{"compound": "Ta2Ir2Au", "space_group": "P4/mbm", "method": "optB86b-vdW", "density of states within about 0.4 eV of the Fermi level [states/eV per atom]": 0.606}
{"compound": "Ti3TlC", "space_group": "Pm-3m", "method": "HSE06", "density of states within about 0.4 eV of the Fermi level [states/eV per atom]": 0.528, "shear modulus (Hill average) [GPa]": 92.42, "Young's modulus (Hill average) [GPa]": 233.9, "elastic constant C11 [GPa]": 317.2, "elastic constant C12 [GPa]": 90.83, "elastic constant C44 [GPa]": 80.68}
{"compound": "Rh2Cu", "space_group": "P-3m1", "system": "neutral vacancy on the Cu sublattice, supercell of 27 atoms", "method": "r2SCAN", "mean outward shift of the defect site's first shell of neighbours [Å]": -0.017, "largest shift of a host atom [Å]": 0.019}
{"compound": "BaInBi", "space_group": "P3m1", "method": "PET-MAD-S 1.6 (machine-learned potential)", "volume [Å³/atom]": 38}
{"compound": "TiRu2Si", "system": "(110) film, thickness of about 15 Å, with substitution of the outermost Si by Pb", "method": "PBEsol", "density of states within about 0.2 eV of the Fermi level [states/eV per atom]": 0.482}
{"compound": "CaCu2O2", "space_group": "I4_1/amd", "system": "substitutional Co on the Cu site, 25% Co-doped", "method": "optB88-vdW", "remark": "doubtful", "computed widest gap near the Fermi level [eV]": 0.405}
{"compound": "cubic calcium metasilicate perovskite", "space_group": "Pm-3m", "system": "substitutional Pd on the Ca site, substituted fraction x = 1/8", "method": "PBEsol", "net spin moment of the cell [μB]": 1.998, "largest spin moment on one atom [μB]": 1.242}
{"compound": "Ag5Al4", "space_group": "I4/mmm", "system": "(100) facet, d_slab = 8.7 Å", "method": "HISS", "remark": "doubtful", "work function [eV]": 4.3}
{"compound": "NbPt", "space_group": "P4/mmm", "method": "r2SCAN", "density of states within about 0.4 eV of the Fermi level [states/eV per atom]": 0.583}
{"compound": "CdGa4O7", "space_group": "C2/c", "system": "Ni substituting for Ga (site 2 of 2), 1 in 8", "method": "GAM", "net spin moment of the cell [μB]": 2.999, "largest spin moment on one atom [μB]": 1.799}
{"compound": "VW2Cr3", "space_group": "P4/mmm", "system": "(110) facet, d_slab = 8.4 Å", "method": "HISS", "density of states within about 0.2 eV of the Fermi level [states/eV per atom]": 0.514}
{"compound": "MgNiSi3", "space_group": "I4mm", "system": "neutral vacancy on the Si sublattice (5-fold site), supercell of 25 atoms", "method": "r²SCAN-L", "density of states within about 0.4 eV of the Fermi level [states/eV per atom]": 0.361}
{"compound": "SrAg2Al2", "space_group": "Cmme", "system": "substitutional Sn on the Al site (4-fold site), substituted fraction x = 1/12", "method": "HSE06", "density of states within about 0.4 eV of the Fermi level [states/eV per atom]": 0.394}
{"compound": "dreyerite (bismuth vanadate)", "system": "substitutional Gd on the Bi site, substituted fraction x = 1/6", "method": "DD-RSH-CAM", "computed widest gap near the Fermi level [eV]": 4.552, "computed gap between filled and empty levels [eV]": 4.552, "net spin moment of the cell [μB]": 7, "largest spin moment on one atom [μB]": 6.951}
{"compound": "Si4GeCSn2", "space_group": "Pm", "method": "PET-OMat-S (machine-learned potential)", "formation energy [eV/atom]": 0.3}
{"compound": "Rh6CuAl5", "space_group": "Cmmm", "system": "(010) facet, d_slab = 12.6 Å", "method": "r2SCAN", "surface energy [J/m2]": 2.3}
{"compound": "Rb3OI", "space_group": "P6_3/mmc", "system": "(11-20) facet, d_slab = 15.4 Å", "method": "HSE06", "surface energy [J/m2]": 0.1}
{"compound": "IrPt", "space_group": "P4/nmm", "system": "(100) surface, 8.2 Å film", "method": "r2SCAN", "computed band gap [eV]": 0.0}
{"compound": "Ti3Mo2Pt", "space_group": "P4/mmm", "method": "PET-OMat-S (machine-learned potential)", "formation energy [eV/atom]": -0.4}
{"compound": "HfZr5RuS", "space_group": "P1", "method": "HSE06", "remark": "doubtful: it includes the strain energy of another functional's geometry", "formation energy [eV/atom]": -0.5}
{"compound": "NiRhF6", "space_group": "P312", "system": "neutral H interstitial, 24-atom host supercell, chemical potentials taken from the elemental phases", "method": "PBEsol", "formation energy [eV]": -1.1}
{"compound": "ordered Mg0.25Cd0.75Te", "space_group": "Pmm2", "system": "substitutional Mn on the Cd site (site 1 of 2), substituted fraction x = 1/12", "method": "SOGGA11", "net spin moment of the cell [μB]": 5, "largest spin moment on one atom [μB]": 4.321}
{"compound": "Sr3CaF8", "space_group": "I4/mmm", "system": "Ag substituting for Ca, 1 in 4", "method": "r2SCAN", "net spin moment of the cell [μB]": 1, "largest spin moment on one atom [μB]": 0.582}
{"compound": "V7Pt", "space_group": "Im-3m", "method": "LDA", "density of states within about 0.4 eV of the Fermi level [states/eV per atom]": 1.172}